Formula; Symmetry; Functional; Plasma frequency [eV]; Rms Fermi velocity [×10⁵ m/s]; Resistivity times mean free path [×10⁻¹⁶ Ω m²]; Lowest plasma frequency [eV]; Highest plasma frequency [eV]; Resistivity times mean free path along best axis [×10⁻¹⁶ Ω m²]
orthorhombic Si2Te; Cmcm, no. 63; r²SCAN+rVV10; 1.05; 3.94; 189; 0.67; 1.54; 97.8
tetragonal SrRu2Ge2; I4/mmm, no. 139; r²SCAN; 2.86; 4.16; 26.7; 2.73; 2.92; 25.7
orthorhombic Sc2Pd2Zn; Immm, no. 71; r²SCAN; 4.29; 4.51; 13.0; 2.75; 5.79; 8.10
tetragonal GdB2C2; P4/mbm, no. 127; r²SCAN; 4.53; 6.97; 17.6; 4.33; 4.91; 13.7